* orthorhombic La₄S₂O₄(SO₄) in C222, No. 21: r²SCAN+D4 net magnetization 0.00 μ_B/atom
* tetragonal Lu₇Y₂Pd₆Cu intermetallic in P4/mmm, No. 123: r2SCAN net magnetization 0.00 μ_B/atom
* tetragonal indium chromium fluoride (InCrF₄) in P4/mmm, No. 123: r2SCAN net magnetization 0.00 μ_B/atom
* cubic scandium lead nitride (Sc₃PbN) in Pm-3m, No. 221: r2SCAN net magnetization 0.00 μ_B/atom
* monoclinic rubidium bismuth titanium oxide (RbBiTi₂O₆) in Pm, No. 6: LDA net magnetization 0.00 μ_B/atom
* CaAu2Zn3 in P6/mmm: r2SCAN net magnetization 0.00 μ_B/atom
* cubic lithium gallium chromium fluoride (LiGa₂CrF₆) in Fm-3m, No. 225: r²SCAN+U (remark: the magnetic order is undecided) net magnetization 0.00 μ_B/atom
* Sr3RhPt2 in P63/mcm: r²SCAN+rVV10 (remark: the magnetic order is undecided) net magnetization 0.06 μ_B/atom
* tetragonal LaZnAl₃ intermetallic in I4mm, No. 107: r2SCAN net magnetization 0.00 μ_B/atom
* tetragonal strontium platinum silicide (SrPtSi₃) in I4mm, No. 107: r2SCAN net magnetization 0.00 μ_B/atom
* NaMgPO4 in P21: r²SCAN+rVV10 net magnetization 0.00 μ_B/atom
* orthorhombic NaBaNiSn intermetallic in Cmcm, No. 63: r2SCAN net magnetization 0.00 μ_B/atom
* LiAlI4 in Pc: r²SCAN+rVV10 net magnetization 0.00 μ_B/atom
* KPt3(CN)7 in C2221: r2SCAN net magnetization 0.00 μ_B/atom
* orthorhombic HgCdAsBr in Pmma, No. 51: r²SCAN+D4 net magnetization 0.00 μ_B/atom
* rhombohedral KPS₃ in R3c, No. 161: r²SCAN+rVV10 net magnetization 0.00 μ_B/atom
* monoclinic KYGeS₄ in P2₁, No. 4: r²SCAN+rVV10 net magnetization 0.00 μ_B/atom
* tetragonal HfTiTc intermetallic in I4mm, No. 107: r2SCAN (remark: the magnetic order is undecided) net magnetization 0.37 μ_B/atom
* tetragonal NbPd₃In₂ intermetallic in P4/mmm, No. 123: r2SCAN net magnetization 0.00 μ_B/atom
* rhombohedral CsIO₃ in R3m, No. 160: HSE06 net magnetization 0.00 μ_B/atom
* orthorhombic bismuth gallium rhenium oxide (Bi₂GaReO₈) in Amm2, No. 38: r2SCAN net magnetization 0.00 μ_B/atom
* orthorhombic Na₂TeO₄ in Imma, No. 74: r2SCAN net magnetization 0.00 μ_B/atom
* GeP2 in P-421m: r²SCAN+rVV10 net magnetization 0.00 μ_B/atom
* B2 RhGa: r2SCAN net magnetization 0.00 μ_B/atom